DFT results

Crystal  Symmetry  Theory  Remark  Result  experiment
CrF6Rb2  #225  r²SCAN+U  -  ω_max 671 cm-1; zone-center wavenumber ν_LO of the highest longitudinal mode 671 cm-1; first moment of the normalized phonon density of states 246 cm-1; Debye temperature from the mean phonon frequency 471 K; maximum phonon gap width Δω_max 145 cm-1; zero-point vibrational energy (ZPVE) 45.7 meV per atom  -
Fe2O3  Ia-3  r²SCAN+U  -  ω_max 669 cm-1; first moment of the normalized phonon density of states 358 cm-1; Debye temperature from the mean phonon frequency 687 K; maximum phonon gap width Δω_max 0 cm-1; zero-point vibrational energy (ZPVE) 66.6 meV per atom; c_v at 298 K 0.602 J/(g K)  Fe2O3 (R-3c): Debye temperature = 660 K (calorimetric, low-temperature limit)
V3O7  C2/c  r²SCAN+U  -  ω_max 1097 cm-1; first moment of the normalized phonon density of states 421 cm-1; Debye temperature from the mean phonon frequency 807 K; maximum phonon gap width Δω_max 12 cm-1; zero-point vibrational energy (ZPVE) 78.3 meV per atom; c_v at 298 K 0.670 J/(g K)  -
Cr3FO12Sr5  #4  r²SCAN+U  -  ω_max 904 cm-1; zone-center wavenumber ν_LO of the highest longitudinal mode 904 cm-1; first moment of the normalized phonon density of states 328 cm-1; Debye temperature from the mean phonon frequency 630 K; maximum phonon gap width Δω_max 337 cm-1; zero-point vibrational energy (ZPVE) 61.0 meV per atom  -
Br3Ir  #12  r²SCAN+rVV10  -  ω_max 230 cm-1; zone-center wavenumber ν_LO of the highest longitudinal mode 230 cm-1; first moment of the normalized phonon density of states 148 cm-1; Debye temperature from the mean phonon frequency 285 K; maximum phonon gap width Δω_max 36 cm-1; zero-point vibrational energy (ZPVE) 27.6 meV per atom  -
Ba3SrIr2O9  C2/c  DFT-r2SCAN  may be too low, without LO-TO splitting  ω_max 767 cm-1  -
Si3Y  #139  DFT-r2SCAN  -  ω_max 404 cm-1; first moment of the normalized phonon density of states 219 cm-1; Debye temperature from the mean phonon frequency 420 K; maximum phonon gap width Δω_max 33 cm-1; zero-point vibrational energy (ZPVE) 40.8 meV per atom; c_v at 298 K 0.519 J/(g K)  -
rhombohedral LaOF  R-3m  DFT-r2SCAN  -  ω_max 531 cm-1; zone-center wavenumber ν_LO of the highest longitudinal mode 531 cm-1; first moment of the normalized phonon density of states 252 cm-1; Debye temperature from the mean phonon frequency 484 K; maximum phonon gap width Δω_max 0 cm-1; zero-point vibrational energy (ZPVE) 47.0 meV per atom  -